Simulation summary

1. regular Si-O bond near the interface of SiO2 on the polar faces of 4H-SiC, 0.1 Å into the amorphous SiO2 from interface 1, the Si face, (0001), of 4H-SiC against SiO2, total charge 0, reaction: Si-O + H2 → Si-H + H-O: r2SCAN (remark: one path at one site in one model; not checked against measurements) reverse barrier 0.78 eV
2. otherwise H-covered Si(001)-2×1, reaction Si2H6(g) → SiH3* + SiH3* (dissociative adsorption; SiH3 goes to the Si atom and SiH3 to the Ga atom) at the two atoms of one dimer (bare Si and bare Ga), 2.36 nm² cell: HSE06-D3(BJ)//r2SCAN+rVV10 (remark: r2SCAN+rVV10 missed its lab check on barriers; its electronic state is in doubt) reverse barrier 1.24 eV
3. α-cristobalite SiO2(101) with 4.9 single silanols per nm², etch step (*O)2SnF2 + HF(g) + H2O(g) → (*O)SnF3···*OH + H2O(g) (HF adding across the Sn-O back bond, with H2O as the proton's relay; once the site has reacted with 1 HF; Sn in place of the reacting Si atom; the site also has a dative bond to *OH), 1.63 nm² cell: HSE06-D3(BJ)//r2SCAN+rVV10 (remark: r2SCAN+rVV10 missed its lab check on barriers; a barrierless path may exist; a higher saddle may lie on the way; the product is barely a minimum; the saddle covers only a later part of the step; the saddle covers only part of the step) reverse barrier (from the adsorbed products) 0.03 eV
4. interfacial Si dangling bond (O₂Si back-bonds) at the Si(001)/SiO$_2$ interface, structural model 2, 0.9 Å into the amorphous SiO2 from interface 1, total charge +1, reaction: Si-H → bare Si + H in a nearby bond: r2SCAN (remark: one path at one site in one model; the same calculation in HSE06 missed its lab check) reverse barrier 0.54 eV
5. •Ge≡Ge3 defect near the GeO$_2$/Ge(001) interface, 1.5 Å into the Ge from interface 2, total charge +1, reaction: Ge-H + H on an anion → bare Ge + H2: HISS (remark: one path at one site in one model; the end is hardly a minimum; not checked against measurements) reverse barrier 0.04 eV
6. otherwise clean Si(001)-(2×1) with one Ge substituent in the nearest equivalent top site unbonded to the site, reaction PH2* → PH* + H* (decomposition of an adsorbed fragment; the group's H moves to a surface Si atom that is two bonds from its site, and its P atom bonds to a surface Ge atom that is two bonds from its site) at the two atoms of one dimer (Si-PH2 and Si-H), 2.36 nm² surface cell: RPBE//r2SCAN+rVV10 (remark: r2SCAN+rVV10 missed its lab check on barriers; a bare dimer is flat rather than buckled in some state; a spin crossing wasn't calculated; its electronic state is in doubt) reverse barrier 0.72 eV
7. Ir(111) with 8.8×10¹⁴ O/cm² on its terrace, etch step *IrO + *O → IrO2(g) (the Ir is an adatom, and takes O from the terrace), 1.02 nm² surface cell: rev-vdW-DF2//r2SCAN+rVV10 (remark: not checked against measurements; a higher saddle may lie on the way; a structure isn't fully relaxed) reverse barrier (from the adsorbed products) 1.24 eV
8. near-interface V_N, Si$_3$N$_4$ on the polar faces of GaN, 6.0 Å into the GaN from interface 2, the N face, (000-1), of GaN against Si3N4, total charge +2, reaction: H in the N vacancy → the vacancy + H on a nearby anion: HISS (remark: one path at one site in one model; the products have a lower arrangement; not checked against measurements) reverse barrier 1.04 eV, reaction energy (final less initial state) 1.53 eV
9. O vacancy in the vicinity of the a-SiO$_2$/a-HfO$_2$ interface, 2.0 Å into the amorphous HfO2 from interface 1, total charge +1, reaction: H in the O vacancy → the vacancy + H on a nearby anion: HSE06 (remark: one path at one site in one model; the products have a lower arrangement; not checked against measurements) reverse barrier 0.41 eV, reaction energy (final less initial state) 2.45 eV
10. O vacancy in the vicinity of the a-InGaZn$_4$O$_7$/a-HfO$_2$ interface, 6.6 Å into the amorphous InGaZn4O7 from interface 2, total charge +1, reaction: H in the O vacancy → the vacancy + H on a nearby anion: HISS (remark: one path at one site in one model; an end point may not be fully relaxed; the products have a lower arrangement; not checked against measurements) reverse barrier 1.02 eV
11. Si_2O≡Si dangling bond near the interface in Si(001)/SiO$_2$/HfO$_2$, 0.6 Å into the Si from interface 1, the upper (001) face of Si against SiO2, total charge 0, reaction: Si-H + HCl → Si-Cl + H2: r2SCAN (remark: one path at one site in one model; the products have a lower arrangement; not checked against measurements) reverse barrier 1.93 eV, reaction energy (final less initial state) 0.68 eV
12. clean Si(001)-2×1 with rebonded SB steps, reaction AsH2C(CH3)3(g) → AsHC(CH3)3* + H* (dissociative adsorption) at two neighbouring rebonded atoms at a step's foot (bare Si and bare Si), 4.73 nm² cell: rev-vdW-DF2//r2SCAN+rVV10 (remark: r2SCAN+rVV10 missed its lab check on barriers; a structure isn't fully relaxed; its electronic state is in doubt; the steps were kept buckled, though a level form with spins is lower in some methods) reverse barrier 1.27 eV
13. a Si dangling bond (backed by two Ge and one O) near the interface of HfO2/SiO2 on Si0.75Ge0.25(001) strained to Si, 0.4 Å into the Si0.75Ge0.25 from interface 4, the lower (001) face of Si0.75Ge0.25 against SiO2, total charge +1, reaction: Si-H + H on an anion → bare Si + H2: HSE06 (remark: one path at one site in one model; this method missed its lab check) reverse barrier 0.58 eV
14. amorphous Al2O3 with 7.2 OH per nm², etch step *Al + *OH + HCl(g) + H2O(g) → *Al-Cl + H2O(g) + H2O(g) (HCl turning OH into H2O, with H2O as the proton's relay), 1.11 nm² cell: HSE06-D3(BJ)//r2SCAN+rVV10 (remark: not checked against measurements; a barrierless path may exist; a higher saddle may lie on the way; one patch of a glass that a learned potential made; other bonds change too; the saddle covers only a later part of the step; the saddle covers only part of the step; the saddle may be that of another motion; the surface is metastable, as it has a lower form) reverse barrier (from the adsorbed products) 0.26 eV
15. hydroxylated bixbyite In2O3(111), with 3.4 bridging OH per nm², reaction O-H* + HfCl4 → O-HfCl3* + HCl (first ligand exchange), 1.78 nm² cell: r2SCAN+rVV10 (remark: this method missed its lab check on barriers; other bonds change too; the saddle may be that of another motion) reverse barrier (from the adsorbed products) 0.07 eV, overall barrier (largest rise from any state to a later one, desorption included) 1.73 eV
16. stepped 4H-SiC(000-1) surface with bilayer steps, H-terminated except at the reaction site, reaction CH3* + H* → CH4(g) (recombinative desorption) at two neighbouring atoms of a step's edge (Si-CH3 and Si-H), 2.62 nm² surface cell: rev-vdW-DF2//r2SCAN+rVV10 (remark: r2SCAN+rVV10 missed its lab check on barriers; a spin crossing wasn't calculated; a state with two lone dangling bonds may have a lower, spin-polarized form; a structure isn't fully relaxed; its electronic state is in doubt) reverse barrier (from the adsorbed products) 0.71 eV
17. O vacancy in the vicinity of the a-InGaZnO$_4$/a-SiO$_2$ interface, 1.3 Å into the amorphous InGaZnO4 from interface 1, total charge +1, reaction: H in the O vacancy → the vacancy + H on a nearby anion: HISS (remark: one path at one site in one model; the products have a lower arrangement; not checked against measurements) reverse barrier 0.73 eV, reaction energy (final less initial state) 1.08 eV
18. bare monoclinic HfO2(-111), ligand transfer O* + SOCl2 → O-SOCl* + Cl*, which hands Cl to a top Hf atom (originally bonded to 6 O), 1.31 nm² cell: ωB97M-V//r2SCAN+rVV10 (remark: not checked against measurements; a higher saddle may lie on the way; the ligand ends on another atom; the saddle covers only a later part of the step; the saddle covers only part of the step) reverse barrier 2.33 eV
19. a Si dangling bond (backed by two O and one Si) near the interface of SiO2 on Si0.75Ge0.25(110) strained to Si, 1.4 Å into the amorphous SiO2 from interface 1, total charge 0, reaction: Si• + NH3 → Si-NH2 + H: LC-ωPBE (remark: one path at one site in one model; the released atom ends up bonded, not free; an end point may not be fully relaxed; more than one step, with one saddle converged; the path dips below its end; not checked against measurements) reverse barrier 0.58 eV
20. O vacancy in the vicinity of the a-InGaZnO$_4$/a-HfO$_2$ interface, 2.6 Å into the amorphous InGaZnO4 from interface 2, total charge +2, reaction: H in the O vacancy + H on a nearby anion → the vacancy + H2: r2SCAN (remark: one path at one site in one model; the end was held apart, and is no minimum; the H2 is bound to the site; a doubtful saddle; no saddle lies above both ends; not checked against measurements) reverse barrier 0.00 eV
21. (110)-oriented RuAl with a clean surface, etch step CCl4(g) → CCl3 (on 1 Ru) + Cl (on 1 Ru), where the CCl3 is held only through its Cl, with no bond from its C to the surface (CCl4 breaking its C-Cl bond), 1.00 nm² surface cell: rev-vdW-DF2//r2SCAN+rVV10 (remark: not checked against measurements; a far lower form of the product probably exists; its electronic state is in doubt; r2SCAN+rVV10's magnetism here may be an artefact; the product is barely a minimum) reverse barrier -0.10 eV
22. •Si≡Si3 defect near the Al$_2$O$_3$/Si(001) interface, 0.9 Å into the Si from interface 1, the upper (001) face of Si against Al2O3, total charge 0, reaction: Si-H + H2O → Si-OH + H2: HSE06 (remark: one path at one site in one model; a route with other bond changes is lower; an end point may not be fully relaxed; more than one step, with one saddle converged; the path dips below its end; not checked against measurements) reverse barrier 0.91 eV
23. a regular Si-O bond near the interface of amorphous ZrO2 on amorphous SiO2, 1.4 Å into the amorphous SiO2 from interface 1, total charge 0, reaction: Si-O + H2 → Si-H + H-O: HSE06 (remark: one path at one site in one model; the products have a lower arrangement; not checked against measurements) reverse barrier 1.09 eV, reaction energy (final less initial state) 2.90 eV
24. 2×1 reconstruction of the clean Ge(001) surface, reaction BH3(g) → BH2* + H* (dissociative adsorption) at the two atoms of one dimer (bare Ge and bare Ge), 2.56 nm² surface cell: rev-vdW-DF2//r2SCAN+rVV10 (remark: r2SCAN+rVV10 missed its lab check on barriers; other bonds change too) reverse barrier 0.21 eV